Simulation summary

a-Nb0.7Zr0.3O2.01N0.22/GaN / r²SCAN with hybrid band edges (remark: a learned potential made the glass; this method failed a lab check: barrier for electrons) / ΔE_c (Nb0.7Zr0.3O2.01N0.22 relative to GaN) 0.388 eV
Fm-3m Co2MnGa(110) on P42/mnm SnO2(100) / r²SCAN+rVV10 with HSE06 band edges (remark: this method failed a lab check: a barrier's change between two metals on one substrate) / Φ_Bn -0.32 eV / Φ_Bp 3.17 eV
NiAl(110) on ZrO2(110) (polar orthorhombic hafnia structure) / r²SCAN+rVV10 with HSE06 band edges / Φ_Bn 1.73 eV
AuPb3 on ZnO(000-1) / r²SCAN with HSE06 band edges (remark: this method failed its lab check) / Φ_Bn 0.82 eV / Φ_Bp 1.68 eV
phosphorus substitutional impurity on the silicon site at the interface between Mo(110) and 4H-SiC(0001), 1.22×10¹⁴ per cm² / DFT-r2SCAN (remark: the cell has a built-in field; a lone dopant may differ; an idealized interface; this method failed its lab check on Si and Ge) / n-type Schottky barrier height 1.56 eV / p-type Schottky barrier height 1.04 eV
Ti2O (0001) contact on LaCuO2 (01-12) / r²SCAN+rVV10 with HSE06 band edges (remark: this method failed a lab check: a barrier's change between two metals on one substrate) / Φ_Bn 0.85 eV / Φ_Bp 2.96 eV
Pd3S (110) contact on ZrMo2O8 (001) / r²SCAN+rVV10 with HSE06 band edges (remark: this method failed a lab check: a barrier's change between two metals on one substrate) / Φ_Bn 0.62 eV / Φ_Bp 3.70 eV
fluorite-structured SrF2 (111) covered by Cr (110) / r²SCAN+rVV10 with HSE06 band edges / Φ_Bn 2.33 eV
TaO2 (100) contact on YOF (0001) / r²SCAN+rVV10 with HSE06 band edges (remark: this method failed a lab check: a barrier's change between two metals on one substrate) / Φ_Bn 1.96 eV / Φ_Bp 4.70 eV
Pt_Ti at the TiSi(010)/Si(110) interface, 1.59×10¹⁴ per cm² / DFT-HSE06 (remark: another sort of site lies lower; a nearly equal site gives another shift; an idealized interface; the same calculation in r2SCAN failed its lab check) / n-type Schottky barrier height 0.41 eV / p-type Schottky barrier height 0.74 eV
α-FeSi2 on InGaAs2(110) / r²SCAN with HSE06 band edges (remark: this method failed a lab check: a barrier's change between two contacts on one III–V crystal; this method failed a lab check: a barrier's change between two nitrides or other such compounds on Si or Ge) / Φ_Bn 0.06 eV / Φ_Bp 0.46 eV
W2B contact to InGaP2 (001) / r²SCAN with HSE06 band edges (remark: this method failed its lab check) / Φ_Bn 0.46 eV / Φ_Bp 1.27 eV
a-Ca0.5Ti0.5O1.09N0.27/4H-SiC / r²SCAN with hybrid band edges (remark: a learned potential made the glass; this method failed a lab check: barrier for electrons) / ΔE_c (Ca0.5Ti0.5O1.09N0.27 relative to 4H-SiC) -0.073 eV
Zr contact to SiGe (100) / r²SCAN with HSE06 band edges / Φ_Bn 0.31 eV / Φ_Bp 0.73 eV
LaTe (100) contact on ScNiSb (110) / r²SCAN+rVV10 with HSE06 band edges (remark: this method failed a lab check: a barrier's change between two metals on one substrate) / Φ_Bn 0.23 eV / Φ_Bp 0.13 eV
LaB6 (111) contact on Ba4Ta2O9 (0001) / r²SCAN+rVV10 with HSE06 band edges (remark: this method failed a lab check: a barrier's change between two metals on one substrate) / Φ_Bn 2.17 eV / Φ_Bp 3.43 eV
PtSb contact to AlGaAs2 (001) / r²SCAN with HSE06 band edges (remark: this method failed its lab check) / Φ_Bn 0.92 eV / Φ_Bp 0.82 eV
NiGe (001) contact on KAs (001) / r²SCAN+rVV10 with HSE06 band edges (remark: this method failed a lab check: a barrier's change between two metals on one substrate) / Φ_Bn 0.57 eV / Φ_Bp 0.77 eV
PtCoO2 contact to diamond (110) / r²SCAN with HSE06 band edges (remark: this method failed its lab check) / Φ_Bn 3.05 eV / Φ_Bp 2.24 eV
WIr3 contact to Ga2AsP (001) / r²SCAN with HSE06 band edges (remark: this method failed its lab check) / Φ_Bn 0.99 eV / Φ_Bp 0.82 eV
Nb3B4 (001) contact on SrCaGe (100) / r²SCAN+rVV10 with HSE06 band edges (remark: this method failed a lab check: a barrier's change between two metals on one substrate) / Φ_Bn 0.49 eV / Φ_Bp 0.37 eV
LuS (100) contact on BaCu2S2 (100) / r²SCAN+rVV10 with HSE06 band edges (remark: this method failed a lab check: a barrier's change between two metals on one substrate) / Φ_Bn 0.47 eV / Φ_Bp 1.56 eV
cubic TaN (100) contact on Cu2HgSiS4 (010) / r²SCAN+rVV10 with HSE06 band edges (remark: this method failed a lab check: a barrier's change between two metals on one substrate) / Φ_Bn 0.76 eV / Φ_Bp 0.88 eV
NiB contact to AlGaN2 (000-1) / r²SCAN with HSE06 band edges (remark: this method failed its lab check) / Φ_Bn 1.52 eV / Φ_Bp 2.66 eV